DFT results

Neutral Ga_In (site 2 of 2) in In₃GaN₄ (No. 166) (32-site supercell, all Δμ = 0 relative to the elemental phases) was studied in MACE-MPA-0 (machine-learned potential), where its defect formation enthalpy ΔH_f equals -0.3 eV.
Within MACE-MPA-0 (machine-learned potential), Cd₂Al₇GeAs₈S₂ (No. 6) (close dopant pair) (remark: doubtful: a label or description may not fit the structure that was computed) is found to have an E_int of the pair (< 0 for attraction) of 0.378 eV.
Within DFT-LDA, neutral Inᵢ in indium monobismuthide (No. 64) (32-atom simulation cell) is found to have a density of states within about 0.4 eV of the Fermi energy of 0.515 states/eV per atom.
A sheet of BiSb₂Te₄ (No. 166) (2 layers thick) was studied in HSE06+D3(BJ), where its density of states within about 0.2 eV of the Fermi energy equals 0.378 states/eV per atom.
Within SCAN+rVV10, CrIn2SbO8 (Cmmm) is found to have a highest spin moment of any atom of 1.238 μB.
The (101) surface of Ti₃Ir₂Pd (No. 123) (11.1 Å thin film) was studied in PET-OMat-S (machine-learned potential), where its surface energy per unit area equals 2.1 J/m2.
Neutral Ga_As in Ba₂GaAsP (No. 59) (30-atom simulation cell) was studied in r2SCAN meta-GGA, where its density of states within about 0.4 eV of the Fermi energy equals 0.311 states/eV per atom.
Within r2SCAN meta-GGA, the (010) surface of WMoSiGe₃ (No. 8) (6.5 Å thin film) is found to have a mean nearest-neighbor separation of 2.574 Å, a slab thickness between the outermost nuclei of 5.128 Å and a shortest interatomic contact of 2.489 Å.
Within HSE06 hybrid DFT, the (101̄0) surface of Y₂Pt₃Cu (No. 194) (9.4 Å thin film) is found to have a computed energy band gap of 0.0 eV.
Within r2SCAN meta-GGA, neutral V_In (site 2 of 7) in In₇GaAs₆Sb₂ (No. 6) (32-site supercell, all Δμ = 0 relative to the elemental phases) (remark: doubtful) is found to have a defect formation enthalpy ΔH_f of 2.9 eV.
Within OFR2, a neutral O vacancy (site 2 of 6) in Ta2NbVO10 (Amm2) (28-atom cell, from the pure elements) (remark: doubtful: it includes the strain energy of another functional's geometry) is found to have a defect formation enthalpy ΔH_f of 4.2 eV.
Within GGA-PBEsol, La_Eu (site 1 of 2) in Eu₂GeSe₄ (No. 4) (sublattice concentration 1/8) is found to have a density of states within about 0.4 eV of the Fermi energy of 2.045 states/eV per atom, a DOS spin polarization near E_F of 96.16 %, a total magnetization of the cell of 48 μB and a highest spin moment of any atom of 6.757 μB.
The (112̄0) surface of MgTi₃O₆ (No. 148) (10.3 Å thin film) was studied in HISS, where its computed lowest direct bandgap equals 1.989 eV.
Within GGA-PBEsol, CoGa₂ (No. 139) is found to have a min. optical phonon freq. at Γ (imag. as negative) of 110.5 cm-1.
Within optB88-vdW, neutral V_Ni (next to 8 Al, 4 Ni and 2 Ru) in Ti₂Ru₃Ni₂Al₃ (No. 99) (40-atom simulation cell) is found to have a density of states within about 0.4 eV of the Fermi energy of 0.469 states/eV per atom.
Within r2SCAN meta-GGA, the (001) surface of LaIrAl₂ (No. 63) (3.7 Å thin film) is found to have a surface energy per unit area of 1.5 J/m2.